Computed values

PtCo5 (Cm) was studied in DFT-r2SCAN, where its volume per atom equals 11.6 Å³/atom.